DFT results

With PBEsol on HSE06 geometries, we obtain for Y on Al's site next to Zr on Al's site in wurtzite AlN [P63mc] (charge 0, spin 1/2, about Cs symmetry, nucleus: Al with 4 N at 1.87 to 1.93 Å, 3.0 Å from the atom with the most spin) a ²⁷Al quadrupolar coupling constant of -3.80 MHz and a net spin within the atom's Voronoi cell of 0.018 electrons.
Calculations on the F_O defect in melt-quenched amorphous InGaZnO$_4$ (quench rate: 3 K/ps) (on O site, pre-defect bond distances 1.97 Å to Zn and 2.10/2.27/2.45 Å to In) with HISS (remark: a learned potential made the glass; not checked against measurements; one site in one model) yield a Fermi level, counted upwards from the conduction band minimum, at which the ion takes two electrons and parts into a neutral O vacancy and a distant ion (charge +1) of 0.45 eV.
With RPBE//rev-vdW-DF2, we obtain for the reaction Al(CH3CH(CH2)CH3)3* → Al(CH3CH(CH2)CH3)2* + CH3CH(CH2)CH3* on Al/Sc-terminated Al3Sc(111) precovered with 2.0 (MeCp) per nm² (A = 2.03 nm²) (remark: the surface itself rearranges; any barrier to entering the layer is left out) an E$_{TS}$ − E(gas-phase reactant) of 2.03 eV.
With PBEsol (partly with r2SCAN force constants) + T-matrix and Boltzmann transport, we obtain for chlorine on the oxygen site in cassiterite (SnO$_2$) (N$_{defect}$ = 1e20 cm^-3, charge state +1, free-carrier scattering omitted) (remark: the same calculation in r2SCAN missed its lab check on dopants that give free carriers; the defect's scattering is probably a little low) a mode-averaged phonon-defect scattering rate at 1.5 THz with only the interatomic force constants (IFCs) perturbed of 0.73 ns⁻¹, a mode-averaged phonon-defect scattering rate at 2 THz with only the interatomic force constants (IFCs) perturbed of 4.4 ns⁻¹, a mode-averaged phonon-defect scattering rate at 3 THz with only the interatomic force constants (IFCs) perturbed of 58 ns⁻¹, a mode-averaged phonon-defect scattering rate at 4 THz with only the interatomic force constants (IFCs) perturbed of 50 ns⁻¹, a mode-averaged phonon-defect scattering rate at 6 THz with only the interatomic force constants (IFCs) perturbed of 66 ns⁻¹ and a mode-averaged phonon-defect scattering rate at 8 THz with only the interatomic force constants (IFCs) perturbed of 52 ns⁻¹.
With harmonic transition-state theory on optB88-vdW//rev-vdW-DF2, we obtain for HCOOH* → HCOO* + H* on Mo(321) precovered with 2.7 CH$_2$CHCH$_2$/nm² (A = 1.11 nm²) (remark: the same calculation in rev-vdW-DF2 missed its lab check on clean surfaces' barriers) a log10 k$_{fwd}$ (s⁻¹) at 200 °C of 11.3, a log10 k$_{fwd}$ (s⁻¹) at 300 °C of 11.6, a log10 k$_{fwd}$ (s⁻¹) at 400 °C of 11.8 and a log10 of the site-normalized backward rate constant in s⁻¹ at unit coverages, 300 °C of -0.8.
With HSE06 on r2SCAN+rVV10 geometries, we obtain for Y-substituted polar orthorhombic Hf$_{0.5}$Zr$_{0.5}$O$_2$ with Y on 12.5% of cation sites and 3.12% of the O sites vacant to compensate it ((111) layer under equibiaxial strain of +2%, one Hf$_{14}$Zr$_{14}$Y$_4$O$_{62}$ special quasi-random cell, domain-wall-free polarization reversal through the tetragonal phase) (remark: not checked against measurements; the polar phase is strongly distorted; the tetragonal structure is distorted; the reversed state isn't stable) a ΔE‡ to reach the t phase of 8.1 meV per formula unit.
With HSE, we obtain for interstitial Ir in 4H-SiC [P63mc] (4H polytype, charge +2, spin 1/2, about Cs symmetry, nucleus: Si with 4 C at 1.87 to 1.88 Å, 3.76 Å from the atom with the most spin) (remark: this charge is never the stable one; sensitive to the k-mesh; the isotropic part lacks core polarization) a ²⁹Si isotropic hyperfine coupling constant of -22.4 MHz and an axial component b of the ²⁹Si hyperfine tensor (A∥ = a + 2b) of -2.35 MHz.
Calculations on an O atom (neighbours Zn at 1.88 Å (which has 4 O), Zn at 1.89 Å (3 O), Zn at 1.91 Å (4 O); 3.21 Å from the defect) at an O vacancy (charge 0; the missing O was bonded to 1 Ga and 3 Zn; nearest metals Zn at 1.6 Å, Zn at 1.7 Å, Ga at 1.8 Å, Zn at 2.3 Å and Zn at 3.5 Å) in Ga-Zn-O in the amorphous phase (Ga:Zn at. ratio 1:2) (broadening of 1 eV, energy axis shifted so the ZnO peak matches experiment) with r2SCAN with a full core hole (remark: not checked against measurements; a learned potential made the glass) yield an O K-edge absorption cross section at the 1st of 4 peaks of 1.00 Mb, a σ$_{peak}$ (O K-edge, 2nd of 4 peaks) of 0.77 Mb, an O K-edge XANES peak cross-section (peak 3 of 4) of 0.56 Mb and a maximum cross-section of the 4th of 4 peaks in the O K-edge absorption spectrum of 0.53 Mb.
Calculations on Mg on Cu's site next to a vacancy of Cu in Cu2O [Pn-3m] (in its lowest form at each charge) with DD-r2SCAN (remark: not checked against measurements) yield a lowest principal value of the force dipole tensor at defect charge q = 0 (positive when it dilates the crystal) of -18.5 eV, an intermediate eigenvalue of the elastic dipole tensor in charge state 0 (positive for lattice expansion) of -13.9 eV and a largest eigenvalue of the defect force-dipole tensor at charge 0 (positive when the defect expands the lattice) of -12.6 eV.
With r²SCAN, we obtain for the recoil ejection of Hf from the surface of a-HfO$_2$ with each replaced O exchanged for 2 Br, 2.5 per nm², starting from the bare surface (Hf launched straight out along the surface normal, 3×Hf-O + 4×Hf-Br bonds, 1.62 Å under the highest atom, A = 1.19 nm², T = 0 K) (remark: a learned potential made the glass) a mean Hf–O anchoring bond length, pre-kick of 1.99 Å, a mean Hf–Br anchoring bond length, pre-kick of 2.89 Å, a Bader effective charge of the struck hafnium atom before momentum transfer of 2.45 e, a mean Bader charge ⟨q_Br⟩ of its bonding partners before the recoil of -0.63 e and a mean Bader charge ⟨q_O⟩ of its bonding partners before the recoil of -1.30 e.
With HSE, we obtain for a nitrogen–gallium defect pair (N$_{O}$–Ga$_{Hf}$) in HfZrO$_4$ [No. 7] (polar orthorhombic phase, Hf and Zr in alternate (001) planes, charge -1, spin 1/2, on the O site with 2 Hf and 1 Zr at a mean 2.11 Å, about C1 symmetry, nucleus: Zr with 6 O at 2.02 to 2.31 Å and 1 N at 2.25 Å, 2.25 Å from the atom with the most spin) (remark: this charge is never the stable one; the isotropic part lacks core polarization) an anisotropic component (A∥ − A$_{iso}$)/2 of the ⁹¹Zr hyperfine tensor of -0.73 MHz.
With harmonic transition-state theory on optB88-vdW//rev-vdW-DF2, we obtain for the reaction Ru(dmbd)(CO)3* → Ru(CH3C(CH2)C(CH2)CH2)(CO)3* + H* on Al-terminated RuAl(100) precovered with 1.9 CH3CH(CH2)CH3 per nm² (1.61 nm² cell, dmbd: 2,3-dimethylbutadiene) (remark: the same calculation in rev-vdW-DF2 missed its lab check on clean surfaces' barriers; DFT didn't follow the whole path; may be too fast, as any rise to the separated fragments isn't counted) a log10 k$_{fwd}$ (s⁻¹) at 200 °C of -1.3, a log10 k$_{fwd}$ (s⁻¹) at 300 °C of 1.0 and a log10 k$_{fwd}$ (s⁻¹) at 400 °C of 2.6.
Calculations on a chlorine–beryllium defect pair (Cl$_{O}$–Be$_{Ga}$) in beta-Ga$_2$O$_3$ [No. 12] (charge +1, spin 1/2, on the Ga site with 4 O at a mean 1.84 Å and the O site with 3 Ga at a mean 1.91 Å, about C1 symmetry, nucleus: Ga with 4 O at 1.81 to 1.89 Å, 3.16 Å from the atom with the most spin) with DD-PBE0 on HSE06 geometries (remark: the isotropic part lacks core polarization) yield an A$_{iso}$(⁶⁹Ga) of -33.6 MHz and a ⁶⁹Ga anisotropic hyperfine parameter b (A∥ = a + 2b) of 0.59 MHz.
With r2SCAN-D4/SMD//B3LYP-D4, we obtain for Si–Ge bond scission in aqueous Si(GeH$_3$)$_2$(OH)-GeH$_3$, a molecular model of SiGe, by H2O with the aid of NH$_3$ (3 extra explicit H2O, [etchant] = 1 M, direct route, no adduct) (remark: this method missed its lab check; ωB97M-V's barriers for Ge and SiGe are far above those from measured etch rates) an effective activation Gibbs energy at 25 °C (maximum rise above the lowest preceding minimum, reactants included) of 44.4 kJ/mol and a log10(k$_{Eyring}$/s⁻¹) per bond at 25 °C with 1 mol/L etchant of 5.0.
Calculations on a silicon–aluminum defect pair (Si$_{Zr}$–Al$_{Zr}$) in monoclinic ZrO$_2$ (charge 0, spin 1/2, about C1 symmetry, nucleus: Si with 4 O at 1.64 to 1.66 Å, part of the defect, 2.89 Å from the atom with the most spin) with r2SCAN on HSE06 geometries (remark: a lower, rearranged state exists; the isotropic part lacks core polarization) yield a ²⁹Si isotropic hyperfine coupling constant of 19.8 MHz and an axial component b of the ²⁹Si hyperfine tensor (A∥ = a + 2b) of -0.56 MHz.
Calculations on the reaction HfCpN* + H* → HfN* + CpH* on Hf/N-terminated HfN(100) with r2SCAN+rVV10//rev-vdW-DF2 (remark: the same calculation in rev-vdW-DF2 missed its lab check; the saddle is only one stage's, and another may be higher; DFT didn't follow the whole path) yield an activation energy relative to the separately adsorbed reactants of 2.32 eV.
Calculations on a Zn atom (bonded to 5 O; 3.33 Å from the defect) at interstitial H (charge -1; as H on metal; nearest metals Zn at 1.6 Å, Zn at 1.7 Å, In at 2.9 Å, In at 2.9 Å and Zn at 3.0 Å) in amorphous In-Ga-Zn oxide (In:Ga:Zn = 1:1:4) with LAK on r2SCAN geometries (remark: such values missed their lab check; a learned potential made the glass; usually not the lowest form at this charge) yield a ⁶⁷Zn NMR quadrupolar coupling parameter C_Q of -8.6 MHz.
Calculations on the protolytic cleavage of a ligand from Ti(CH$_3$)Cl$_3$ by CH$_3$CH(CH$_3$)OH yielding Ti(CH$_3$CH(CH$_3$)O)Cl$_3$ and CH$_4$ in the gas phase with transition-state theory with Eckart tunneling on r2SCAN-D4//ωB97X-D3(BJ) (remark: the same calculation in ωB97M-V missed its lab check on rates) yield a log10(k$_∞$/cm³ molecule⁻¹ s⁻¹) at 100 °C of -17.0, a log10(k$_∞$/cm³ molecule⁻¹ s⁻¹) at 200 °C of -16.8, a log10(k$_∞$/cm³ molecule⁻¹ s⁻¹) at 300 °C of -16.7 and a log10(k$_∞$/cm³ molecule⁻¹ s⁻¹) at 400 °C of -16.5.
With HSE, we obtain for a vacancy–sodium defect pair (V$_{F}$–Na$_{Ca}$) in α-CaF$_2$ (lowest-energy configuration for each charge state) (remark: not checked against measurements) a lowest principal value of the force dipole tensor at defect charge q = 0 (positive when it dilates the crystal) of -0.4 eV, an intermediate eigenvalue of the elastic dipole tensor in charge state 0 (positive for lattice expansion) of 0.2 eV and a largest eigenvalue of the defect force-dipole tensor at charge 0 (positive when the defect expands the lattice) of 0.2 eV.
With r2SCAN on r2SCAN+rVV10 geometries, we obtain for the reaction Si-O + NH3 → Si-NH2 + H-O of one molecule with one Si-O bond in Hf$_2$Si$_2$O$_5$N$_2$ (amorphous) (at one 1.61 Å bond picked for a low product, with the attacked Si bonded to 3 O and 1 N, and the leaving O to 1 Si and 1 Hf at an angle of 97° to the bond) (remark: not checked against measurements; a learned potential made the glass; other bonds change too; the search is unsure in glasses with a metal) a reactant complex energy with respect to the isolated molecule and the empty glass of 0.06 eV.
With PBEsol ΔSCF on r2SCAN+rVV10 geometries, we obtain for a surface Cu atom (bonded to 9 Cu, and to O of the adsorbate; 0.1 Å above the adsorbate-free surface's top heavy atom; one of 3 alike) beside intact adsorbed HO2 on adsorbate-free Cu (111) facet (coverage = 1.14/nm2) (remark: at best metastable, as a reacted form is lower) a Cu 2p3/2 binding energy (referenced to the Fermi level, calibrated to one measured line) of 932.45 eV and a XPS chemical shift of Cu 2p3/2 from the substrate component of -0.37 eV.
With r²SCAN, we obtain for P substitution for Al at the coincidence-lattice interface between IrAl(110) and O-terminated α-quartz SiO$_2$(0001) (most open Al site substituted (one solute per 1.27 nm²), 10:6 commensurate cells, misorientation 0°, SiO$_2$ strains 1.4% and -0.6%) (remark: not checked against measurements; an idealized interface, with no sites tried inside the SiO2; the partner has distorted; the host has moments that may be an artifact) a bulk-to-segregation-site energy difference for the solute, substitutional in bulk IrAl as reference (negative = exothermic segregation) of -3.05 eV.
Calculations on the reaction Si-O + H2S → Si-SH + H-O of one molecule with one Si-O bond in Si$_2$N$_2$O (amorphous) (single reaction site chosen for low E$_{TS}$ and low E$_{product}$, 1.63 Å bond, first shell of attacked Si: 3 O and 1 N, of leaving O: 2 Si, θ(Si–O–Si) = 120°) with r2SCAN+rVV10 (remark: this method missed its lab check on reaction energies; a learned potential made the glass; the attacked bond doesn't fully break) yield a G(products) − G(reactants) at 25 °C with each gas at 1 bar of 0.62 eV, a G(products) − G(reactants) at 400 °C with each gas at 1 bar of 1.27 eV and a G(products) − G(reactants) at 900 °C with each gas at 1 bar of 2.11 eV.
With r2SCAN on r2SCAN+rVV10 geometries, we obtain for a C atom (in C5H5F3O2; bonded to O and 2 C, and to C of the surface) of reacted trifluoroacetylacetone (enol) (turned into C6H8F3O2 (with CH3 from the slab, on Si)) on α-cristobalite SiO$_2$(101) slab terminated by 2.4 Me3SiO and 2.4 OH groups per nm² of surface (coverage = 0.61/nm2) (remark: one of several forms of this termination; other products may be lower) a ground-state Bader charge of C of 0.53 e, a Bader charge on C in the core-hole state, including the charge of the hole of -0.51 e and a Bader electron gain ΔN of the adsorbate in response to core ionization (overestimates the transferred charge) of 0.58.